First-principles data

According to r2SCAN, Fe9Ge3O16 (space group R3m) (remark: the magnetic order is undecided) has a net spin moment of 1.00 μB/atom. At the HSE06 level, trigonal AgBr (space group P-3m1) shows a mass density of 5.21 g/cm3 and a formation energy with respect to competing phases of 96 meV per atom. Measurements on AgBr (bromargyrite, Fm-3m) find a density of 6.3 g/cm³.